First-principles data

Q: What does rVV10 give for Sc₂Ge (P-3m1)?
A: The lowest optical phonon at the zone centre (negative if imaginary) is 170.6 cm⁻¹.

Task: estimate the DFT-HSE06 result for cubic Cu₃N (-1.5% uniaxial strain parallel to [111]).
Answer: lowest optical phonon at the zone centre (negative if imaginary) 103.4 cm⁻¹

Task: estimate the PET-MAD-S 1.6+D3(BJ) (machine-learned potential) result for BeZnPb2N4 (I-4).
Answer: lowest optical phonon at the zone centre (negative if imaginary) 104.5 cm⁻¹

Q: What does N12 give for CaRu₂Ge₂ (I4/mmm)?
A: The lowest optical phonon at the zone centre (negative if imaginary) is 140.2 cm⁻¹.

Task: estimate the vdW-DF2 result for Hg2Cd3S4Se (R3m) (+3% biaxial strain in the (0001) plane).
Answer: lowest optical phonon at the zone centre (negative if imaginary) 17.94 cm⁻¹

Task: estimate the MACE-MPA-0 (machine-learned potential) result for Ga3B2NAs4 (R3m).
Answer: lowest optical phonon at the zone centre (negative if imaginary) 42.64 cm⁻¹

Q: What does DFT-r2SCAN give for AcGaF₆ (R-3m) (under an applied pressure of 8 GPa)?
A: The lowest optical phonon at the zone centre (negative if imaginary) is -100.0 cm⁻¹, the mean electronic relative permittivity is 2.543, the long-wavelength refractive index (mean over directions) is 1.595 and the birefringence (extraordinary less ordinary index) is 0.021.

Task: estimate the PET-MAD-S 1.6 (machine-learned potential) result for HgInPS (R3m).
Answer: lowest optical phonon at the zone centre (negative if imaginary) 28.20 cm⁻¹

Task: estimate the DFT (LDA) result for CuNiGe4 (R-3m).
Answer: lowest optical phonon at the zone centre (negative if imaginary) 59.93 cm⁻¹

Task: estimate the DFT-PBEsol result for YScF₆ (Fm-3m).
Answer: lowest optical phonon at the zone centre (negative if imaginary) 28.79 cm⁻¹, mean electronic relative permittivity 2.106, long-wavelength refractive index (mean over directions) 1.451 and birefringence (extraordinary less ordinary index) 0.000

Task: estimate the rVV10 result for VS₂ (R3m).
Answer: lowest optical phonon at the zone centre (negative if imaginary) 197.2 cm⁻¹

Task: estimate the rVV10 result for GeSSe (Pmn2₁).
Answer: lowest optical phonon at the zone centre (negative if imaginary) 25.65 cm⁻¹

Task: estimate the DFT-PBEsol result for YGaCO (R-3m).
Answer: lowest optical phonon at the zone centre (negative if imaginary) 88.10 cm⁻¹, mean electronic relative permittivity 8.350, long-wavelength refractive index (mean over directions) 2.890 and birefringence (extraordinary less ordinary index) -0.468

Q: What does N12 give for Zn2SnTe2Se2 (P2) (at 2 GPa)?
A: The lowest optical phonon at the zone centre (negative if imaginary) is 49.74 cm⁻¹.

Q: What does rVV10 give for HfSe₂I₂ (C2/m)?
A: The lowest optical phonon at the zone centre (negative if imaginary) is 43.89 cm⁻¹.

Q: What does DFT-PBEsol give for tetragonal LaVO4 (I41/amd) (at 4.5 GPa)?
A: The lowest optical phonon at the zone centre (negative if imaginary) is 31.95 cm⁻¹, the mean electronic relative permittivity is 4.337, the long-wavelength refractive index (mean over directions) is 2.083 and the birefringence (extraordinary less ordinary index) is 0.218.